Simulation summary

Task: estimate the r2SCAN+rVV10 result for tetragonal Cd16O3S13 (space group P-4m2, tetragonal).
Answer: net magnetic moment 0.00 μB/atom

Task: estimate the r²SCAN result for cubic K3Mo4O12 (space group Im-3m, cubic).
Answer: net magnetic moment 0.00 μB/atom

Q: What does r²SCAN give for LuRu2Ga (space group Fm-3m)?
A: The net magnetic moment is 0.00 μB/atom.

Q: What does r²SCAN give for cubic SiO2 (space group Pn-3m, cubic)?
A: The net magnetic moment is 0.00 μB/atom.

Task: estimate the r²SCAN result for Sc6In2B (space group Fm-3m).
Answer: net magnetic moment 0.00 μB/atom

Q: What does r²SCAN give for tetragonal MgAl2Te2O10 (space group P42/mnm, tetragonal)?
A: The net magnetic moment is 0.00 μB/atom.

Task: estimate the r²SCAN result for tetragonal NaPaN2 (space group I41/amd, tetragonal).
Answer: net magnetic moment 0.00 μB/atom

Q: What does r²SCAN give for YIr2Si2 (space group P4/nmm)?
A: The net magnetic moment is 0.00 μB/atom.

Task: estimate the GGA-PBEsol result for VCr2C2 (space group Cmcm).
Answer: net magnetic moment 0.00 μB/atom

Task: estimate the r²SCAN result for Ca2Hf3O8 (space group C2/m).
Answer: net magnetic moment 0.00 μB/atom

Task: estimate the r²SCAN result for monoclinic Ga2Ti7O6 (space group C2/m, monoclinic).
Answer: net magnetic moment 0.00 μB/atom

Q: What does r²SCAN give for Ta4NiP (space group Cccm)?
A: The net magnetic moment is 0.00 μB/atom.